Simulation summary

DFT-r2SCAN predicts that a Zn atom (neighbours O at 1.92, 1.93, 2.02 and 2.04 Å; nearest metal Ga at 2.88 Å; 2.36 Å from the defect) at interstitial H (charge 0; as H on metal; nearest metals Zn at 1.8 Å, Zn at 2.1 Å, Ga at 2.4 Å, Zn at 2.4 Å and Zn at 2.9 Å) in amorphous 1:1:4 indium-gallium-zinc oxide (remark: a learned potential made the glass; this form is never the stable one in HSE06) has a s-orbital spin population in the atom's PAW sphere of -0.003 electrons, a n_p↑ − n_p↓ within the atomic PAW sphere of -0.003 electrons and a d-orbital spin population in the atom's PAW sphere of 0.004 electrons.

r²SCAN + T-matrix and Boltzmann transport gives manganese replacing aluminum (Mn_Al) in wurtzite AlN (charge q = 0, 2S = 4, n_def = 1×10²⁰ cm⁻³) (remark: this method missed its lab check; leaves out scattering by the defect's spin or reorientation) an average phonon-defect relaxation rate 1/τ at 2 THz, force-constant change only of 0.77 ns⁻¹, an average phonon-defect relaxation rate 1/τ at 3 THz, force-constant change only of 4.2 ns⁻¹, an average phonon-defect relaxation rate 1/τ at 4 THz, force-constant change only of 15 ns⁻¹, an average phonon-defect relaxation rate 1/τ at 6 THz, force-constant change only of 98 ns⁻¹, an average phonon-defect relaxation rate 1/τ at 8 THz, force-constant change only of 81 ns⁻¹ and an average phonon-defect relaxation rate 1/τ at 12 THz, force-constant change only of 45 ns⁻¹.

r²SCAN-D4//ωB97X-D3(BJ) gives the gas-phase dissociative ionization e⁻ + GaH(OH)2 → GaH(OH) + OH⁺ + 2 e⁻ (remark: not checked against measurements) a thermodynamic threshold (T = 0 K) of 17.30 eV.

DFT-r2SCAN gives an O atom (bonded to 1 In, 1 Ga and 2 Zn; 3.43 Å from the defect) at an O vacancy holding one H (charge -1; as H on metal; the missing O was bonded to 1 Ga and 2 Zn; nearest metals Zn at 1.3 Å, Zn at 1.6 Å, Ga at 1.7 Å, In at 3.1 Å and Zn at 3.5 Å) in underdense amorphous InGaZnO4 of density 5.24 g/cm³ (remark: not checked against measurements; a learned potential made the glass; metals trap two of the electrons, and in HSE06 such forms are almost never as stable as charge +1; without the cell's charged background, about 0.2 eV higher per unit of positive charge; with the core hole its sign may differ) an O 1s binding energy shift without final-state effects, relative to the O average in the defect-free film of 0.14 eV and an initial-state O 1s core-level shift (CLS) from the same atom's binding energy in the pristine structure of 0.12 eV.

scalar-relativistic r²SCAN predicts that the Xe–Hf pair (neutral atoms, isolated) (lowest electronic state found, relative to the separated-atom limit) (remark: not checked against measurements) has a V(r = 0.4 Å) of 8379.6 eV, a V(r = 0.45 Å) of 5775.1 eV, a V(r = 0.5 Å) of 4114.7 eV, a V(r = 0.6 Å) of 2245.0 eV, a V(r = 0.7 Å) of 1282.0 eV and a V(r = 0.8 Å) of 760.6 eV.

DFT-r2SCAN predicts that monoclinic hafnium oxide HfO2 (P2_1/c) (baddeleyite-type, a < b < c setting, β = 100°, [001] compression with zero transverse and shear stresses) has a tensile modulus at low strain of 203 GPa.

LAK + Boltzmann transport with a constant mean free path predicts that hexagonal YPdZn intermetallic (P-62m) (structure optimized with r2SCAN) (remark: not checked against measurements) has an orbital contribution to the transverse MR ratio (3-axis avg., B·λ = 100 T·nm) of 2.7 %, an orbital contribution to the transverse MR ratio (3-axis avg., B·λ = 1000 T·nm) of 57 %, an orbital LMR at B × MFP = 100 T nm (mean of three axes) of 1.6 % and an orbital LMR at B × MFP = 1000 T nm (mean of three axes) of 27 %.

r²SCAN+rVV10 predicts that the reaction O-Ru(EtCp)* + O3 → O-Ru(EtCpO3)* (oxidant's insertion; following O-H* + Ru(EtCp)(dmpd) → O-Ru(EtCp)* + Hdmpd; the grafted Ru is bonded to one O and one OH of the surface; dmpd = 2,4-dimethylpentadienyl) on alpha-cristobalite SiO2 (101) surface, single silanol coverage 4.9 /nm² (in-plane supercell area 1.63 nm²) has a newly formed C-O bond length in the product (shorter of two) of 1.44 Å and a longer of the two new C-O bond distances in the product of 1.45 Å.